DFT results

PBEsol run on Ca-Zn-Cu compound CaZn2Cu3 (Cmmm, #65), uniaxial strain ε = -3% along [100] finished: calculated band gap = 0.00 eV